First-principles data

Formula; Space group; System; Functional; Relative change in the (001) interplanar spacing [%]
SrBaRu₂O₆; P4/mmm, no. 123; (001) biaxial strain, ε = -1.5%; DFT-PBEsol; 1.252